Q: What does HISS give for O interstitial defect in amorphous Ga₂O₃ (at a site where it rests at charge 0 as a peroxide ion, with O bonded to Ga at 1.95 Å, Ga at 2.01 Å, and O bonded to Ga at 2.02 Å, Ga at 2.13 Å) (remark: a learned potential made the glass; not checked against measurements, and a related check on crystals missed; a single hole may be bound too weakly; one site in one model)?
A: The effective two-electron correlation energy (U_eff) is -0.87 eV.

Task: estimate the TASK result for an O vacancy near the interface of amorphous SiO2 on amorphous InGaZnO4 (3.1 Å into the amorphous InGaZnO4 from interface 2, at a site bonded to 1 Ga + 1 In + 1 Zn) (remark: one site in one model; not converged with the cell's size; a lower structure may be missing; the same calculation in HSE06 missed its lab check).
Answer: effective U for charge state +1 0.02 eV

Task: estimate the HSE06 (relaxed in HSE06) result for one N atom replacing one O atom in amorphous In-Ga-Zn oxide (In:Ga:Zn atomic ratio 1:1:4) (at an O site originally bonded to Zn at 1.94 Å, Zn at 1.99 Å, Zn at 2.01 Å, Zn at 2.02 Å) (remark: a learned potential made the glass; not checked against measurements, and a related check on crystals missed; one site in one model; may include the glass's own relaxation; includes a lasting rearrangement of the glass).
Answer: effective two-electron correlation energy (U_eff) 0.02 eV

Task: estimate the HSE06 result for interstitial oxygen near the interface between amorphous HfO₂ and the underlying amorphous In₃GaZn₂O₈ (5.8 Å into the amorphous In3GaZn2O8 from interface 2, bonded to 1 O at charge +2, bonded to 1 Ga + 2 In + 1 Zn at charge -2) (remark: one site in one model; includes a wider rearrangement of the stack; the defect moves or rebonds away from this site; not converged with the cell's size; this method missed its lab check).
Answer: effective U for charge state +1 -0.86 eV

Q: What does r2SCAN give for one N atom replacing one O atom in amorphous In-Ga-Zn oxide (In:Ga:Zn atomic ratio 10:1:1) (at an O site originally bonded to Ga at 1.84 Å, In at 2.04 Å, In at 2.14 Å) (remark: a learned potential made the glass; not checked against measurements, and a related check on crystals missed; a single hole may be bound too weakly; one site in one model)?
A: The effective two-electron correlation energy (U_eff) is 0.13 eV.

Q: What does HSE06 give for oxygen interstitial (O_i) in a-In-Ga-Zn-O with In:Ga:Zn = 2:3:1 (at a site where it rests at charge 0 as a peroxide ion, with O bonded to In at 2.10 Å, In at 2.13 Å, and O bonded to Ga at 1.91 Å, In at 2.33 Å) (remark: a learned potential made the glass; not checked against measurements, and a related check on crystals missed; a single hole may be bound too weakly; one site in one model; a lower form of another sort isn't counted)?
A: The effective two-electron correlation energy (U_eff) is -0.92 eV.

Task: estimate the TASK result for V_N near the interfaces of Si₃N₄ on polar-terminated Al₀.₂₅Ga₀.₇₅N (3.7 Å into the amorphous Si3N4 from interface 2, the N face, (000-1), of Al0.25Ga0.75N against Si3N4, at a site bonded to 3 Si) (remark: one site in one model; includes a wider rearrangement of the stack; the defect moves or rebonds away from this site; not converged with the cell's size; the same calculation in HSE06 missed its lab check).
Answer: effective U for charge state +2 -2.09 eV

Task: estimate the HSE06 result for oxygen interstitial (O_i) in a-In-Ga-Zn-O with In:Ga:Zn = 1:3:6 (at a site where it rests at charge 0 as a peroxide ion, with O bonded to Ga at 1.88 Å, Zn at 2.04 Å, and O bonded to Ga at 1.99 Å, Zn at 2.00 Å) (remark: a learned potential made the glass; not checked against measurements, and a related check on crystals missed; a single hole may be bound too weakly; one site in one model; a lower form of another sort isn't counted).
Answer: effective two-electron correlation energy (U_eff) -1.26 eV